formula & space group & system & functional & remark & 300 K lattice thermal conductivity k$_{⊥c}$ [W/m-K] & lattice thermal conductivity along the c axis at room temperature [W/m-K] \\
\hline
IGZO (ZnInGaO$_4$) & R3m, No. 160 & Fe incorporated on the Ga sublattice (FeGa), ordered cell, 1 × 10²⁰ defects per cm³, each with charge +1 and 4 unpaired electrons, no phonon scattering by free carriers & HSE06 (partly with r²SCAN force constants) + T-matrix and Boltzmann transport & the same calculation in r2SCAN missed its lab check on dopants that give free carriers; the defect's scattering is probably a little low; leaves out scattering by the defect's spin or reorientation; the change in the bonds probably reaches beyond the atoms calculated; the real, disordered material conducts heat much less well & 27.0 & 19.2 \\